Simulation summary

Al₃PtTi₂ in Cmmm, no. 65 by vdW-DF3-opt1 → density of states within about 0.2 eV of the Fermi energy 0.673 states/eV per atom
La₆PSbSe₄ in C2/m, no. 12 by PBEsol → lowest ω_opt(Γ) (< 0 if imaginary) 77.65 cm^-1
Al₂CuNi in Fm-3m, no. 225 by PET-OMat-S (machine-learned potential) → bulk modulus B 140 GPa
Ag₂MgS₄Sn in I-42m, no. 121 by SevenNet-l3i5 (machine-learned potential) → lowest ω_opt(Γ) (< 0 if imaginary) 44.52 cm^-1